Computed values

DFT (r2SCAN) gives AgLu₂La (P4mm) a unit-cell edge length a of 3.557 Å, a lattice constant c of 8.957 Å, a calculated density of 8.743 g/cc, a nearest-neighbor distance averaged over all atoms of 3.213 Å and a mean separation ⟨d⟩ between silver and its 4 closest neighbors of 2.998 Å. DFT-PBEsol gives ScZrRh6 (P4/mmm) a resistivity ρ at 300 K of 15.9 micro-ohm cm. hybrid DFT (HSE06) predicts that ordered Sc₀.₅In₀.₅N (P3m1) (-4.5% uniaxial strain along [1-100], other dimensions held) has a theoretical band gap of 2.49 eV. SG4 predicts that InRh₃ (Pm3̄m) (on the lattice of Pt3In) has a near-Fermi-level density of states (DOS, window half-width ≈ 0.2 eV) of 1.286 states/eV per atom and an average vF of 2.701 10⁵ m/s. DFT-PBEsol predicts that ScRbSe₂ (R3̄m) has a theoretical minimum direct energy gap of 1.975 eV. DFT-PBEsol gives K2LiOCl (P4/mmm) a theoretical minimum direct energy gap of 2.546 eV. B3LYP predicts that Hg₄CdS₃Te₂ (Cm) has a volume per atom of 31.2 Å³ per atom. DFT (r2SCAN) predicts that Al₃Cu₅ (Cmmm) has a calculated density of 6.644 g/cc, a nearest-neighbor distance averaged over all atoms of 2.503 Å, a unit-cell edge length a of 5.987 Å, a lattice constant b of 8.156 Å, a lattice constant c of 4.081 Å and an average distance from the Cu site to its first coordination shell of 2.654 Å.